crystal; space group; case; functional; result
Sr5CoP4; Cmcm; -; DFT (r2SCAN); "largest atomic magnetic moment 1.88 Bohr magnetons; magnetic polarization J 0.00 T; energy of the lowest non-ferromagnetic order relative to the ferromagnetic state -102 meV per magnetic atom"
TiMn2Si; I4/mmm; (118)-oriented surface; DFT (r2SCAN); surface energy σ 1.98 J m-2